Simulation summary

Calculations on Cs2RbCrF6 [#225] with LDA+U yield a bulk modulus B_0 of 49 GPa.
Calculations on KTaO3 [#221] with BLYP yield a bulk modulus B_0 of 177 GPa. Experimentally, KTaO3 (Pm-3m) has a bulk modulus of 235 GPa (cubic perovskite, adiabatic).
With GGA-PBEsol, we obtain for La4RuNi3 [#25] a bulk modulus B_0 of 66 GPa.
With PET-MAD-S 1.6 (machine-learned potential), we obtain for BeZn3Se2Te2 [#25] a bulk modulus B_0 of 55 GPa.
Calculations on SrRh2SiGe [#129] with HSE yield a bulk modulus B_0 of 126 GPa.
Calculations on Hf4AuCuC2 [#187] with MACE-MPA-0 (machine-learned potential) yield a bulk modulus B_0 of 125 GPa.
Calculations on Cu2Ge [#225] with LDA yield a bulk modulus B_0 of 130 GPa.
With HSE, we obtain for BaPbIrGe2 [#107] a bulk modulus B_0 of 84 GPa.